## As2 Fe2 Y1 in I4/mmm, No. 139
DFT-r2SCAN results
density of states at the Fermi level: 0.30 per eV per atom

## Ga1 Pt9 Ti2 in P4/mmm, No. 123
DFT-r2SCAN results
average QTAIM atomic volume of Ti: 8.7 Å3
average QTAIM atomic volume of Pt: 16.9 Å3
average QTAIM atomic volume of Ga: 10.7 Å3

## FeRuRhSn in F-43m
DFT-r2SCAN results
electron occupation of the 5s subshell per tin atom: 1.3
band center ε_5s − EF of occupied Sn states: -9.20 eV
electron occupation of the 5p subshell per tin atom: 2.8
band center ε_5p − EF of occupied Sn states: -4.76 eV

## FrTlF2 in C2/m
DFT-HSE06 results
calculated band gap Eg: 4.67 eV

## La4 S3 Sn1 in I4/mmm, No. 139
r2SCAN+rVV10 results
La-5d N(EF) per eV per La atom: 0.53
La-4f N(EF) per eV per La atom: 0.12
Sn-5s N(EF) per eV per Sn atom: 0.005
Sn-5p N(EF) per eV per Sn atom: 0.27
S-3p N(EF) per eV per S atom: 0.043

## As2 O6 Rh1 in C2/m, No. 12
DFT-r2SCAN results
E_f: -1.09 eV per atom

## AgBi2S3F in P21/m
DFT-r2SCAN results
elastic constant C44: 9.2 GPa
elastic constant C55: 22.5 GPa
elastic constant C66: 20.2 GPa
elastic constant C15: -7.7 GPa
elastic constant C25: -2.7 GPa
elastic constant C35: 0.8 GPa

## In5Se in C2/m
DFT-r2SCAN results
lightness (L*): 87
CIE 1976 a* coordinate: -1
yellowness (b*): 1
C*ab: 1